DFT results

HSE06 with r²SCAN's spin-orbit shift predicts that a PtSSe/HfSSe van der Waals heterostructure has a calculated Eg(HfSSe) of 1.41 eV and a calculated Eg(PtSSe) of 2.11 eV.
HSE06 with r²SCAN's spin-orbit shift gives GaSe on MoO3 (remark: unreliable, as it has next to no gap) a calculated Eg(MoO₃) of 3.04 eV and a calculated Eg(GaSe) of 2.98 eV.
HSE06 with r²SCAN's spin-orbit shift predicts that a WSe₂/HfSSe van der Waals heterostructure has a calculated Eg(HfSSe) of 1.41 eV and a calculated Eg(WSe₂) of 1.72 eV.
HSE06 with r²SCAN's spin-orbit shift gives a WSTe/MoSeS van der Waals heterostructure (remark: unreliable, as it has next to no gap) a calculated Eg(MoSeS) of 1.94 eV and a calculated Eg(WSTe) of 1.65 eV.
HSE06 with r²SCAN's spin-orbit shift gives a MoTe₂/BiTeCl van der Waals heterostructure (remark: unreliable, as it has next to no gap) a calculated Eg(BiTeCl) of 1.54 eV and a calculated Eg(MoTe₂) of 1.37 eV.
HSE06 with r²SCAN's spin-orbit shift gives a MgCl₂/WTe₂ van der Waals heterostructure a calculated Eg(WTe₂) of 1.14 eV and a calculated Eg(MgCl₂) of 7.44 eV.
HSE06 with r²SCAN's spin-orbit shift gives a ZrS₃/WS₂ van der Waals heterostructure a calculated Eg(WS₂) of 2.04 eV and a calculated Eg(ZrS₃) of 2.01 eV.
HSE06 with r²SCAN's spin-orbit shift gives a WTeS/WSSe van der Waals heterostructure a calculated Eg(WSSe) of 1.90 eV and a calculated Eg(WTeS) of 1.65 eV.
HSE06 with r²SCAN's spin-orbit shift gives a MgAl₂S₄/PtTe₂ van der Waals heterostructure a calculated Eg(PtTe₂) of 0.646 eV and a calculated Eg(MgAl₂S₄) of 3.02 eV.
HSE06 with r²SCAN's spin-orbit shift predicts that a ZrS₂/MoS₂ van der Waals heterostructure has a calculated Eg(MoS₂) of 2.07 eV and a calculated Eg(ZrS₂) of 1.98 eV.
HSE06 with r²SCAN's spin-orbit shift predicts that a SnS₂/BiOBr van der Waals heterostructure has a calculated Eg(BiOBr) of 3.08 eV and a calculated Eg(SnS₂) of 2.46 eV.
HSE06 with r²SCAN's spin-orbit shift predicts that ScOBr on antimonene has a calculated Eg(antimonene) of 1.47 eV and a calculated Eg(ScOBr) of 4.83 eV.
HSE06 with r²SCAN's spin-orbit shift predicts that a TeO₂/GaGeTe van der Waals heterostructure has a calculated Eg(GaGeTe) of 1.58 eV and a calculated Eg(TeO₂) of 3.67 eV.
HSE06 with r²SCAN's spin-orbit shift gives a TiNBr/MoSi₂N₄ van der Waals heterostructure (remark: unreliable, as it has next to no gap) a calculated Eg(MoSi₂N₄) of 2.40 eV and a calculated Eg(TiNBr) of 1.60 eV.
HSE06 with r²SCAN's spin-orbit shift predicts that a WS₂/SnSe₂ van der Waals heterostructure has a calculated Eg(SnSe₂) of 1.45 eV and a calculated Eg(WS₂) of 2.04 eV.
HSE06 with r²SCAN's spin-orbit shift gives a CF/arsenene van der Waals heterostructure a calculated Eg(arsenene) of 2.12 eV and a calculated Eg(CF) of 4.91 eV.
HSE06 with r²SCAN's spin-orbit shift gives a MoO₃/PtTe₂ van der Waals heterostructure (remark: unreliable, as it has next to no gap) a calculated Eg(PtTe₂) of 0.646 eV and a calculated Eg(MoO₃) of 3.04 eV.
HSE06 with r²SCAN's spin-orbit shift gives a ZrNI/MoSSe van der Waals heterostructure a calculated Eg(MoSSe) of 1.94 eV and a calculated Eg(ZrNI) of 1.17 eV.
HSE06 with r²SCAN's spin-orbit shift gives a MgPSe₃/InSe van der Waals heterostructure a calculated Eg(InSe) of 2.39 eV and a calculated Eg(MgPSe₃) of 3.04 eV.
HSE06 with r²SCAN's spin-orbit shift gives a CF/In2Se3-tet van der Waals heterostructure a calculated Eg(In₂Se₃-tet) of 1.50 eV and a calculated Eg(CF) of 4.91 eV.
HSE06 with r²SCAN's spin-orbit shift gives a PtSeS/SnSb₂Te₄ van der Waals heterostructure a calculated Eg(SnSb₂Te₄) of 0.585 eV and a calculated Eg(PtSeS) of 2.11 eV.
HSE06 with r²SCAN's spin-orbit shift predicts that MoSSe on PtSe2 has a calculated Eg(PtSe₂) of 1.74 eV and a calculated Eg(MoSSe) of 1.94 eV.
HSE06 with r²SCAN's spin-orbit shift predicts that a PbO/HfS₂ van der Waals heterostructure (remark: unreliable, as it has next to no gap) has a calculated Eg(HfS₂) of 2.01 eV and a calculated Eg(PbO) of 3.56 eV.
HSE06 with r²SCAN's spin-orbit shift predicts that SnS on ZrNCl (remark: unreliable, as it has next to no gap) has a calculated Eg(ZrNCl) of 2.88 eV and a calculated Eg(SnS) of 2.13 eV.